Q: What does r2SCAN meta-GGA give for TaNb₄Al (C2/m, #12)?
A: The EFG tensor eigenvalue V_zz for Ta is 6.41 ×10²¹ V/m², the EFG asymmetry (Ta) is 0.78, the Ta quadrupolar coupling constant C_Q (absolute value) is 491 MHz, the highest pure quadrupole resonance frequency of tantalum is 98.4 MHz, the EFG tensor eigenvalue V_zz for Al is -0.73 ×10²¹ V/m² and the EFG asymmetry (Al) is 0.48.

Task: estimate the r2SCAN meta-GGA result for CaMgAgZn₂ (Imm2, #44).
Answer: CIELAB lightness L* 91, a* (CIELAB colour) 3, b* (CIELAB color) 10 and metric chroma C*_ab 10

Q: What does r²SCAN+rVV10 give for K₂BiInBr₆ (R3, #146)?
A: The hole eff. mass (ab plane) is 0.35 m_0 and the hole mass parallel to the c-axis is 0.40 m_0.

Task: estimate the r²SCAN+rVV10 shifted to the HSE06 gap result for C₅H₆O₄S₃ (C2/c, #15).
Answer: refractive index extrapolated to infinite wavelength 1.89, ε_∞ 3.58, index of refraction at 589 nm 1.97, birefringence Δn at long wavelengths 0.296, birefringence value (Δn) at λ = 589 nm 0.378 and ν_d 14

Task: estimate the r²SCAN+U result for Li₄CoIrO₆ (C2, #5).
Answer: density of states effective mass for electrons 17 m_0, effective density of states in the conduction band at 300 K 1.8e+21 per cm³, energy offset of the next same-spin conduction band 0.03 eV, hole effective mass 6.0 m_0, DOS effective mass m*_DOS (holes) 9.1 m_0 and effective density of states for holes at T = 300 K 6.9e+20 per cm³

Q: What does r2SCAN meta-GGA give for CuMnScSe₃ (P2₁/m, #11)?
A: The E_f is -1.1 eV atom⁻¹.

Q: What does r2SCAN meta-GGA give for Ca3Pt2Zn9 (Immm)?
A: The reflectance at a wavelength of 450 nm is 58 %, the reflectance at a wavelength of 550 nm is 67 %, the reflectance at a wavelength of 633 nm is 71 % and the reflectance at a wavelength of 650 nm is 72 %.

Task: estimate the r²SCAN+U result for Mg2FeWO6 (P1).
Answer: electron m* at 16° relative to [110] 2.1 m_0, conduction-band effective mass at 16° to the b direction 4.1 m_0 and electron mass 8° off the ab-plane normal 8.8 m_0